According to LDA, a nanosheet of NiOCl has a mean nearest-neighbour distance of 1.993 Å, a vertical distance between the top and bottom atoms of 4.831 Å, an a of 3.032 Å, a unit cell dimension b of 3.691 Å and a mean distance between the nickel site and the 4 closest atoms of 1.930 Å.
According to PBEsol, CsCl-type TiZn ((001) plane strained biaxially by +1.6%, remaining dimensions unchanged) has a mean nearest-neighbour distance of 2.713 Å, a smallest first-neighbour distance of zinc of 2.713 Å and a distance from Zn to its farthest first-shell neighbor of 2.713 Å.
At the PBEsol level, Na6Se5O in P31m (on the lattice of Na6S5O) shows a mean nearest-neighbour distance of 2.439 Å and a mean radius of the first coordination shell around the selenium site of 2.428 Å.
According to rev-vdW-DF2, WMoTe4 in P-6m2 ((0001) plane strained biaxially by +3%, remaining dimensions unchanged) has a mean nearest-neighbour distance of 2.763 Å, a smallest first-neighbour distance of molybdenum of 2.761 Å and a distance from Mo to its farthest first-shell neighbor of 2.761 Å.
At the PBEsol level, Ba2ScTaO6 in P4/mmm (+1.5% strain along [100], no Poisson relaxation) shows a mean nearest-neighbour distance of 2.168 Å, a smallest first-neighbour distance of scandium of 2.042 Å and a distance from Sc to its farthest first-shell neighbor of 2.191 Å.
At the r²SCAN level, a nanosheet of Ge2BiSb3Te8 (strained +1.5% along both in-plane axes) shows a mean nearest-neighbour distance of 2.967 Å, a vertical distance between the top and bottom atoms of 11.10 Å, a smallest first-neighbour distance of bismuth of 3.098 Å and a distance from Bi to its farthest first-shell neighbor of 3.209 Å.
According to r²SCAN, a sheet of GaTe (-2% biaxial strain in its plane) has a mean nearest-neighbour distance of 2.540 Å, a vertical distance between the top and bottom atoms of 5.017 Å, a smallest first-neighbour distance of gallium of 2.430 Å and a distance from Ga to its farthest first-shell neighbor of 2.650 Å.
According to PBEsol, SnSi7 in P3m1 (in the GeSi7 lattice) has a mean nearest-neighbour distance of 2.336 Å and a mean distance between the tin site and the 4 closest atoms of 2.482 Å.
According to PBEsol, FePdNiPt in P4/mmm ((001) plane strained biaxially by +2.4%, remaining dimensions unchanged) has a mean nearest-neighbour distance of 2.615 Å, a smallest first-neighbour distance of nickel of 2.572 Å and a distance from Ni to its farthest first-shell neighbor of 2.734 Å.
At the PBEsol level, Ti2PtAl5 in P2 (in the Ti2NiAl5 lattice) shows a mean nearest-neighbour distance of 2.691 Å and a mean distance between the platinum site and the 12 closest atoms of 2.760 Å.
According to r²SCAN, SnSi3 in R3m (in the GeSi3 lattice) has a mean nearest-neighbour distance of 2.321 Å and a mean distance between the tin site and the 4 closest atoms of 2.451 Å.
At the PBE+D3(BJ) level, Sn2SSe3 in P-3m1 (in the Mo2SSe3 lattice) shows a mean nearest-neighbour distance of 2.681 Å and a mean distance between the tin site and the 6 closest atoms of 2.797 Å.
According to PBE, Au2BiAsO8 in C2 (on the lattice of Au2SbAsO8) has a mean nearest-neighbour distance of 1.892 Å and a mean distance between the bismuth site and the 4 closest atoms of 2.061 Å.
According to r²SCAN, Nb3AlC2 in P63/mmc ((0001) plane strained biaxially by +2%, remaining dimensions unchanged) has a mean nearest-neighbour distance of 2.329 Å, a smallest first-neighbour distance of carbon of 2.200 Å and a distance from C to its farthest first-shell neighbor of 2.263 Å.
According to PBEsol, Cs2LiInCl6 in P4/mmm (+3.6% strain along [110], no Poisson relaxation) has a mean nearest-neighbour distance of 2.719 Å, a smallest first-neighbour distance of cesium of 3.449 Å and a distance from Cs to its farthest first-shell neighbor of 3.449 Å.
At the PBE level, Ti3CN2 in P-3m1 (+4.5% shear strain between [0001] and [11-20]) shows a mean nearest-neighbour distance of 2.093 Å, a smallest first-neighbour distance of carbon of 2.104 Å and a distance from C to its farthest first-shell neighbor of 2.160 Å.